Simulation summary

| crystal | system | functional | remark | resonance frequency for phonon scattering [THz] |
|---|---|---|---|---|
| 4H-carborundum | C-site W, 4H, C h-site, q = 0, off-site relaxed W, akin to an interstitial plus adjacent vacancy | r²SCAN + T-matrix | not checked against measurements | 3.7 |